First-principles data

r2SCAN meta-GGA predicts that Y replacing Nb (Y_Nb) in AlB2-type NbB2 (1 in every 8 substituted) has a density of electronic states g(E) within roughly 0.4 eV on either side of the Fermi level of 0.310 states/eV per atom. rev-vdW-DF2 gives VRh3 (P63/mmc) a density of electronic states g(E) within roughly 0.4 eV on either side of the Fermi level of 0.745 states/eV per atom. r2SCAN meta-GGA predicts that the (11-20) surface plane of MnSe (P63/mmc) (t_film = 3.8 Å) (remark: not the ground state) has a density of electronic states g(E) within roughly 0.4 eV on either side of the Fermi level of 0.371 states/eV per atom, a spin polarization near the Fermi level of 12.77 % and a maximum local spin moment of 4.235 μB. DFT-LDA gives Ba2Rh (P-3m1) a density of electronic states g(E) within roughly 0.4 eV on either side of the Fermi level of 0.583 states/eV per atom. BLYP gives SrTa3O6 (R3m) a density of electronic states g(E) within roughly 0.4 eV on either side of the Fermi level of 0.417 states/eV per atom. r2SCAN+SOC predicts that a neutral Sr vacancy in SrCa3Ag4 (Pmm2) (32-atom cell) has a density of electronic states g(E) within roughly 0.4 eV on either side of the Fermi level of 0.522 states/eV per atom. DFT-LDA predicts that Ta substituting for Nb in TiNbCN (I41md) (1 in 8) has a density of electronic states g(E) within roughly 0.4 eV on either side of the Fermi level of 0.350 states/eV per atom. HSE06 hybrid DFT gives a neutral Ca vacancy (V_Ca) in Ca4GaSb (P4/mmm) (cell size N_atoms = 24) a density of electronic states g(E) within roughly 0.4 eV on either side of the Fermi level of 0.403 states/eV per atom. r2SCAN meta-GGA gives a neutral Ti vacancy (next to 5 Se and 1 Te) in a sheet of Hf2Ti2Se7Te (36-atom cell) a density of electronic states g(E) within roughly 0.4 eV on either side of the Fermi level of 0.110 states/eV per atom. HSE06 hybrid DFT predicts that YNiAl3 (Pnma) has a density of electronic states g(E) within roughly 0.4 eV on either side of the Fermi level of 0.351 states/eV per atom. DFT (PBEsol) predicts that a neutral Cd vacancy (V_Cd) in ZrCd3 (Pm-3m) (cell size N_atoms = 32) has a density of electronic states g(E) within roughly 0.4 eV on either side of the Fermi level of 0.798 states/eV per atom. SOGGA predicts that neutral antisite Ti on the Ga sublattice (Ti_Ga) in Ti5Ga2C3 (R-3m) (cell size N_atoms = 40) has a density of electronic states g(E) within roughly 0.4 eV on either side of the Fermi level of 0.426 states/eV per atom.